DFT-PBEsol run on TiSi2C2Sn [No. 156] finished: lattice constant a = 3.090 Å, lattice constant c = 10.26 Å, density = 4.832 g/cm³, mean distance to the nearest neighbour = 2.066 Å, shortest distance from C to its first shell of neighbours = 1.874 Å, longest distance from C to its first shell of neighbours = 1.905 Å
PBE+D3(BJ) run on α-SnO [No. 129], +0.5% biaxial strain in the (001) plane finished: lattice constant a = 3.857 Å, lattice constant c = 4.730 Å, density = 6.358 g/cm³, mean distance to the nearest neighbour = 2.248 Å, shortest distance from O to its first shell of neighbours = 2.248 Å, longest distance from O to its first shell of neighbours = 2.248 Å [experiment: unstrained SnO (litharge type (B10), P4/nmm): a = 3.796 Å; unstrained SnO (tetragonal, PbO (red) type, P4/nmm): density 6.25 g/cm³]
DFT-PBEsol run on Y2O2Te [I4/mmm] finished: lattice constant a = 3.889 Å, lattice constant c = 12.30 Å, density = 6.022 g/cm³, mean distance to the nearest neighbour = 2.459 Å, shortest distance from O to its first shell of neighbours = 2.223 Å, longest distance from O to its first shell of neighbours = 2.223 Å
rev-vdW-DF2 run on SnGe3Se4 [No. 6] finished: lattice constant a = 4.415 Å, lattice constant b = 3.964 Å, lattice constant c = 11.22 Å, density = 5.520 g/cm³, mean distance to the nearest neighbour = 2.615 Å, β of the conventional cell = 90.45 °